Computed values

* Rb2U2ZrS6 (space group No. 12): r²SCAN+rVV10 average Bader charge of Rb 0.82 e, average Bader charge of U 1.96 e, average Bader charge of Zr 2.09 e, average Bader charge of S -1.28 e
* Ba4SbP (space group No. 123): r²SCAN+rVV10 average Bader charge of Ba 1.10 e, average Bader charge of Sb -2.21 e, average Bader charge of P -2.08 e
* Ca5Au2Sn (space group No. 140): r2SCAN average Bader charge of Ca 1.32 e, average Bader charge of Au -1.94 e, average Bader charge of Sn -2.72 e
* Fe4Ni4Rh5 (space group I4/m): r2SCAN average Bader charge of Fe 0.61 e, average Bader charge of Ni -0.05 e, average Bader charge of Rh -0.45 e
* Li2CdZnP2 (space group No. 160): r2SCAN average Bader charge of Li 0.87 e, average Bader charge of Cd 0.48 e, average Bader charge of Zn 0.59 e, average Bader charge of P -1.41 e
* CoGaTeO6 (space group No. 15): r²SCAN+U average Bader charge of Co 1.83 e, average Bader charge of Ga 2.02 e, average Bader charge of Te 3.43 e, average Bader charge of O -1.21 e
* Cs2Na2USe4 (space group No. 12): r²SCAN+rVV10 average Bader charge of Cs 0.78 e, average Bader charge of Na 0.81 e, average Bader charge of U 2.00 e, average Bader charge of Se -1.29 e
* ScTi2Te4 (space group No. 12): r²SCAN+rVV10 average Bader charge of Sc 1.63 e, average Bader charge of Ti 1.36 e, average Bader charge of Te -1.09 e
* Zr2Pt (space group No. 140): r2SCAN average Bader charge of Zr 0.98 e, average Bader charge of Pt -1.96 e
* BaSi6 (space group No. 229): r2SCAN average Bader charge of Ba 1.37 e, average Bader charge of Si -0.23 e
* GdHIF (space group No. 166): r²SCAN+rVV10 average Bader charge of Gd 2.04 e, average Bader charge of H -0.63 e, average Bader charge of I -0.59 e, average Bader charge of F -0.82 e
* Hf3Zn3N (space group No. 227): r2SCAN average Bader charge of Hf 1.36 e, average Bader charge of Zn -0.70 e, average Bader charge of N -2.01 e